Calculated properties

When TaWSSe<sub>3</sub> in No. 156 is calculated with optB88-vdW, the density of states within about 0.2 eV of the Fermi level is 0.495 states/eV per atom. We ran GGA-PBEsol on Cd<sub>2</sub>Zn<sub>3</sub>SSe<sub>4</sub> in No. 8 and found that its energy of formation is -0.64 eV per atom. When ordered CdS<sub>0.25</sub>Te<sub>0.75</sub> in No. 38 is calculated with GGA-PBEsol, the volume is 31.7 Å³ per atom. We ran DFT-LDA on CaAuAs in No. 186 and found that its volume is 20.9 Å³ per atom. When Li<sub>4</sub>Sn<sub>2</sub>Se<sub>3</sub>STe<sub>2</sub> in No. 1 is calculated with MACE-MPA-0+D3(BJ) (machine-learned potential), the energy of formation is -0.78 eV per atom. We ran HSE on Gd6As2PSb3 in C2/m and found that its energy of formation is -1.50 eV per atom. We ran GGA-PBEsol on CuSnBiTe in No. 160 and found that its energy of formation is 0.03 eV per atom. We ran r²SCAN on SrAgF<sub>4</sub> in No. 140 and found that its energy of formation is -2.75 eV per atom. When HfCu<sub>6</sub>Ga in No. 123 is calculated with HSE, the theoretical band gap is 0.00 eV. When Ir<sub>2</sub>Rh<sub>2</sub>Cu in No. 8 is calculated with GGA-PBEsol, the volume is 13.4 Å³ per atom. We ran Stillinger-Weber (force field) on CdZn<sub>2</sub>STe<sub>2</sub> in No. 119 (under uniaxial strain of +1.5% in the [001] direction) and found that its volume is 27.1 Å³ per atom. We ran optB88-vdW on K<sub>2</sub>Au<sub>2</sub>Se<sub>3</sub>S in No. 38 (remark: doubtful: it includes the strain energy of another functional's geometry) and found that its energy of formation is -0.64 eV per atom.